First-principles data

At the r²SCAN ΔSCF on r²SCAN+rVV10 geometries level, a Cl atom (in Cl3Ti; bonded to Ti, and to Mo of the surface) of the adsorbed product of the step TiCl4 → TiCl3* + Cl* on Mo(110), with half a layer of O in threefold hollows (2×1) (coverage 0.89 per nm²) (remark: not checked against measurements; the product may have lower forms) shows a core-level Cl 2p3/2 binding-energy shift (relative to Cl bonded to Ti in gaseous TiCl4, after adding the adsorbate-free surface's work function) of -2.16 eV, an initial-state part of the Cl 2p3/2 shift (relative to Cl bonded to Ti in gaseous TiCl4, after adding the adsorbate-free surface's work function) of 0.29 eV and a final-state (screening) part of the Cl 2p3/2 shift (relative to Cl bonded to Ti in gaseous TiCl4, after adding the adsorbate-free surface's work function) of -2.45 eV. At the HSE06 ΔSCF on r²SCAN+rVV10 geometries level, a Cl atom (bonded to Al of the surface) of reacted BCl3 (split into BCl2 (on Al and O) and Cl (on Al)) on clean (0001)-oriented α-Al₂O₃ surface (0.73 nm⁻² coverage) (remark: not checked against measurements; other products may be lower) shows a core-level Cl 2p3/2 binding-energy shift (relative to Cl bonded to B in gaseous BCl3) of -3.64 eV. According to PBEsol ΔSCF on r²SCAN+rVV10 geometries, a Cl atom (bonded to Zr, and to Ru of the surface; one of 2 alike) of intact adsorbed ZrCl4 on Ru(0001), with a quarter layer of O in hcp hollows (2×2) (coverage 0.99 per nm²) (remark: not checked against measurements) has a core-level Cl 2p3/2 binding-energy shift (relative to Cl bonded to Zr in gaseous ZrCl4, after adding the adsorbate-free surface's work function) of -2.17 eV. According to RPBE ΔSCF on r²SCAN+rVV10 geometries, a Cl atom (bonded to 3 Ir of the surface) of reacted WOCl4 (split into Cl3OW (on Ir) and Cl (on Ir)) on adsorbate-free Ir(111) (0.98 nm⁻² coverage) (remark: not checked against measurements; other products may be lower) has a core-level Cl 2p3/2 binding-energy shift (relative to Cl bonded to W in gaseous WOCl4, after adding the adsorbate-free surface's work function) of -1.75 eV.